With RPBE + Boltzmann transport, we obtain for Ti2SnC MAX phase (P63/mmc) (remark: the same calculation in r2SCAN missed its lab check) an electron-phonon resistivity at 673 K along [100] of 31.5 μΩ cm, a c-axis phonon-limited resistivity at 673 K of 81.4 μΩ cm and a phonon-limited electrical resistivity at 673 K, averaged over directions of 39.6 μΩ cm. With transition-state theory on rev-vdW-DF2//r2SCAN+rVV10, we obtain for the reaction O-[C5H13O2Si]* + Ru(EtCp)2 → O-Ru(EtCp)* + [C5H13O2Si]EtCp* (Ru(EtCp)2 = bis(ethylcyclopentadienyl)ruthenium) at a full inhibitor layer of trimethoxy(propyl)silane (bound by Si(nPr)(OMe)3 + H* → SiC5H13O2* + CH4O; 2.3 per nm²), less one molecule per cell, on hydroxylated monoclinic ZrO2(-111), with 4.5 bridging OH per nm² (1.33 nm² cell, gas at 10 Pa) (remark: not checked against measurements; with estimated vibrations) a log10 k_fwd (k_fwd in s⁻¹, adsorbed reactant) at 250 °C of -23.7. With DFT (r2SCAN), we obtain for polar orthorhombic (Pca21) ZrO2 with Y on 3.12% of the cation sites and Ta on 3.12% of the cation sites (zero external stress, single Zr30YTaO64 SQS cell, lowest-lying free (unconstrained) switching path found, 32-f.u. cell) (remark: not checked against measurements) a switching barrier E_b of 33.4 meV per formula unit. With B3LYP-D4/C-PCM, we obtain for the fourth transition state in the aqueous cleavage of the Si-O bond of Si(OH)2(O⁻)-OSiH3 (a cluster model of SiO2 in an alkali) by water (helped by H3PO4) (3 further explicit waters, etchant at 1 mol/L, associative path; at this point: Si-O breaks) a Si–O distance to the leaving group of 2.254 Å and a magnitude of the imaginary vibrational frequency of 152 cm-1. With DFT-PBEsol, we obtain for the Σ21 (111) twist grain boundary in fcc Rh (remark: the same calculation in r2SCAN missed its lab check) an E_GB of 0.740 J m-2. With PBE0-D3(BJ), we obtain for gaseous InCl2(NiPr2) an In-Cl bond distance, center to ligand of 2.319 Å, an In-N bond distance, center to ligand of 2.004 Å, an intrinsic atomic orbital charge on the central In of 0.98 e and a q(In) of the central atom from Bader analysis of 1.59 e. Calculations on the aqueous cleavage of the Si-Si bond of Si(OSiH3)(SiH3)2-SiH3 (a cluster model of silicon under its native oxide) by water (microsolvated by 3 additional waters, in pure water, associative channel) with ωB97M-V/C-PCM//B3LYP-D4 (remark: this method missed its lab check; a lower path may exist) yield a Gibbs free energy of activation ΔG‡ at 25 °C for the greatest climb from the reactants or any previously reached minimum of 122.3 kJ mol⁻¹ and a base-10 logarithm of the per-bond Eyring rate (s⁻¹) in neat water at 25 °C of -8.6. Calculations on the reaction MoH(cyclo[CCHCHCHCH])(CO)3* → MoH(CO)3* + cyclo[CCHCHCHCH]* on Mo(110) with harmonic transition-state theory on optB88-vdW//rev-vdW-DF2 (remark: the same calculation in rev-vdW-DF2 missed its lab check on barriers; the barrier may be far too high, as the path may not begin at the reactant's lowest pose) yield a log10(k_f/s⁻¹) at 200 °C of 5.8, a log10(k_f/s⁻¹) at 300 °C of 7.1, a log10(k_f/s⁻¹) at 400 °C of 8.0 and a log10(k_rev/s⁻¹) at 300 °C, per site at unit coverages of 3.9. Calculations on a Na substitutional on Mo in 2H-molybdenum disulphide with hybrid DFT (HSE06) (remark: a lower state may be missing) yield a minimum stable charge state of -2 e. Calculations on the dissociative attachment of a free electron to InFI (gas phase, products InF⁻ and I) with CCSD(T)//ωB97X-D3(BJ) (remark: not checked against measurements) yield a thermochemical threshold E_th(0 K) of 0.42 eV. With dielectric-dependent range-separated hybrid r2SCAN, we obtain for the cross-layer P_SeV_Se complex in suspended monolayer 2H-WSe2 (remark: such values missed their lab check) a trap level E_t − E_v (0/+) of 0.39 eV, a trap depth E_c − E_t (0/+) of 2.19 eV, a (+1/0) transition level referenced to vacuum of -5.38 eV, a trap level E_t − E_v (-/0) of 1.10 eV, a trap depth E_c − E_t (-/0) of 1.48 eV and a (0/-1) transition level referenced to vacuum of -4.67 eV. Calculations on the reaction Ge2H6(g) → Ge2H5* + H* (dissociative adsorption) at two neighbouring top atoms (bare Si and bare Si) on otherwise H-covered Si(111) (1.15 nm² cell) with r2SCAN+rVV10 yield a ΔE_ZPE of the intrinsic activation barrier (adsorbed state → TS) of -0.03 eV, a ZPE correction to the apparent activation barrier, measured from the separated reactants of -0.03 eV, a zero-point correction to E_ads before reaction of 0.00 eV and a change in zero-point energy from the separated reactants to the product of 0.04 eV. Calculations on NH3 adlayer on Al-terminated Al3Ta(110) (in-plane cell area 1.4 nm²) with RPBE//rev-vdW-DF2 (remark: not checked against measurements) yield a mean adsorption energy per adsorbate at 0.7 per nm² (negative values mean binding) of -0.55 eV, a mean adsorption energy per adsorbate at 2.9 per nm² (negative values mean binding) of -0.38 eV, a mean adsorption energy per adsorbate at 4.3 per nm² (negative values mean binding) of -0.29 eV and a mean adsorption energy per adsorbate at 5.7 per nm² (negative values mean binding) of -0.16 eV. Calculations on the reaction N-Hf(NEtMe)3* + NH3 + NH3 → N-Hf(NH2)(NEtMe)2* + HNEtMe + NH3 (co-reactant's ligand exchange; following N-H* + Hf(NEtMe)4 → N-Hf(NEtMe)3* + HNEtMe; the grafted Hf is bonded to one NH and one NH2 of the surface) on β-Si3N4(0001) with 6.0 NH2 and 6.0 NH per nm² (1.50 nm² cell) with transition-state theory on ωB97M-V//r2SCAN+rVV10 (remark: r2SCAN+rVV10 missed its lab check on barriers; the products lie above the transition state) yield a log10(k/s⁻¹) from the adsorbed state at 100 °C of -1.0, a log10(k/s⁻¹) from the adsorbed state at 200 °C of 1.6, a log10(k/s⁻¹) from the adsorbed state at 300 °C of 3.4 and a log10(k/s⁻¹) from the adsorbed state at 400 °C of 4.6. With RPBE on rescaled PBEsol geometries, we obtain for the Ag solute atom at the (0001) surface of ruthenium metal (P63/mmc, no. 194) ((01-19) vicinal surface, no reconstruction, A/B step alternation, avg. terrace width 10.5 Å, B step (close-packed edge, triangular microfacet), 1 Ag per 8.1 Å of step length) (remark: not checked against measurements; a single point with large forces left, so relaxing it would change the energy) a terrace-to-step segregation energy (lowest-energy site on each, positive for enrichment at steps) of 0.28 eV, a step energy change Δβ per unit length (Ag moved from terrace to step) of -35 meV/Å, a log10 of the step-to-terrace site occupancy ratio (most stable site of each, dilute Boltzmann estimate at 25 °C) of 4.8, a log10 of the step-to-terrace site occupancy ratio (most stable site of each, dilute Boltzmann estimate at 200 °C) of 3.0 and a log10 of the step-to-terrace site occupancy ratio (most stable site of each, dilute Boltzmann estimate at 400 °C) of 2.1. Calculations on butylphosphonic acid adsorbed on a-Ta2O5 with an OH site density of 4.7 sites/nm² (A = 1.27 nm² per cell) with transition-state theory on ωB97M-V//r2SCAN+rVV10 (remark: not checked against measurements; one patch of a glass that a learned potential made; the slab has a lower form) yield a molecular desorption activation energy from the local Arrhenius slope at 250 °C of 2.19 eV, a log10 of the molecular desorption rate constant in s⁻¹ at 150 °C of -5.1, a log10 of the molecular desorption rate constant in s⁻¹ at 250 °C of -0.1, a log10 of the molecular desorption rate constant in s⁻¹ at 350 °C of 3.3 and a log10 of the molecular desorption rate constant in s⁻¹ at 450 °C of 5.7.